Formula; Space group; Theory; Hole effective mass in the ab plane [m_e]; Hole eff. mass (c direction) [m_e]
CeTl2O2F2; I4/mmm; r2SCAN; 1.5; 0.58